CuMgVO4 (space group Cmcm), Cu on Mg's site, in the growth that favours it most
functional: r2SCAN with HSE06 band edges
formation energy E_f of the defect with charge +1 for a Fermi level at the top of the valence band: 0.34 eV
formation energy E_f of the defect with charge 0 for a Fermi level at the top of the valence band: 0.17 eV
formation energy E_f of the defect with charge -1 for a Fermi level at the top of the valence band: 1.49 eV

scheelite-type ZrGeO4, Ge-site vacancy (V_Ge), defect formation energy minimized over growth conditions
functional: r2SCAN with HSE06 band edges
formation energy E_f of the defect with charge +2 for a Fermi level at the top of the valence band: 3.21 eV
formation energy E_f of the defect with charge +1 for a Fermi level at the top of the valence band: 4.60 eV
formation energy E_f of the defect with charge 0 for a Fermi level at the top of the valence band: 6.54 eV
formation energy E_f of the defect with charge -1 for a Fermi level at the top of the valence band: 8.58 eV
formation energy E_f of the defect with charge -2 for a Fermi level at the top of the valence band: 10.88 eV
formation energy E_f of the defect with charge -3 for a Fermi level at the top of the valence band: 13.54 eV

Sr2ZnP2 (space group Cmc21), P on Zn's site, in the growth that favours it most
functional: r2SCAN+rVV10 with HSE06 band edges
remark: further charges may be stable
formation energy E_f of the defect with charge -3 for a Fermi level at the top of the valence band: 5.23 eV

MgRbAsI6 (space group P312), Mg-on-As antisite defect (Mg_As), at the chemical potentials of the host's decomposition phases
functional: r2SCAN+rVV10 with HSE06 band edges
remark: further charges may be stable
formation energy E_f of the defect with charge 0 for a Fermi level at the top of the valence band: 0.48 eV
formation energy E_f of the defect with charge -1 for a Fermi level at the top of the valence band: 1.73 eV